First-principles data

At the r2SCAN with HSE06 band edges level, a copper atom occupying a beryllium lattice site in Be2PN3 in Cmc2_1 shows a number of unpaired spins in charge state +2 of 1, a number of unpaired spins in charge state +1 of 2, a number of unpaired spins in charge state 0 of 1 and a number of unpaired spins in charge state -1 of 0.00. According to DFT (r2SCAN), a dilute V impurity in Ni3Rh3S8 in R-3m (remark: it replaces Ni) has a solution enthalpy at the solid solubility limit of -0.07 eV, a volume change ΔV of -0.7 Å³ per solute atom and a magnetic moment m of the solute of 0.3 Bohr magnetons.